At the r2SCAN level, Ta$_{5}$W$_{3}$ in P2/m, no. 10 shows a minimum distance from Ta to its nearest neighbors of 2.749 Å and a distance from tantalum to the furthest atom in its first coordination sphere of 3.326 Å.
At the r2SCAN level, TaPb$_{2}$LaO$_{6}$ in C2/m, no. 12 shows a minimum distance from Ta to its nearest neighbors of 1.972 Å and a distance from tantalum to the furthest atom in its first coordination sphere of 2.022 Å.
At the PBE+D3(BJ) level, TaPtSe4 in C2/m shows a minimum distance from Ta to its nearest neighbors of 2.574 Å and a distance from tantalum to the furthest atom in its first coordination sphere of 2.600 Å.
According to r²SCAN+D3(BJ), TaPtS4 in P2/m has a minimum distance from Ta to its nearest neighbors of 2.431 Å and a distance from tantalum to the furthest atom in its first coordination sphere of 2.477 Å.